Calculated properties

LiY4Mg3 (space group R-3m) | DFT-r2SCAN (remark: the magnetic order is undecided) | net magnetic moment 0.13 μB per atom
Cu2SiTe2Se (space group Cmc21), (021) surface | DFT-r2SCAN (remark: may be polar) | surface energy 0.33 J/m²